Calculated properties

formula; system; functional; remark; isotropic HFCC (14N) of the atom with the largest spin population, charge state +1 [MHz]
V_O+NH near the interface of amorphous SiO2 on amorphous InGaZnO4; 0.8 Å into the a-InGaZnO4 from interface 1; HSE06; "one site in one model; this method missed its lab check"; 31.7